[r²SCAN+rVV10] MgZn4Te5 in I-4m2: calculated direct gap Eg,dir = 1.958 eV